DFT results

Q: What does PBEsol give for O atoms dispersed at random in the lattice interstices of platinum silicide in Pnma, No. 62 (6.0 per 100 lattice sites) (remark: the perfect host distorts too; part may come from the host's own distortion; many defects may have changed form on relaxing)?
A: The root-mean-square displacement of the atoms from their lattice sites is 0.29 Å, the largest principal strain against the perfect crystal at equal volume (in any cell, uncertain by up to 2 points) is 2.2 %, the mean number of Si neighbors of an interstitial is 2 and the mean number of Pt neighbors of an interstitial is 0.4.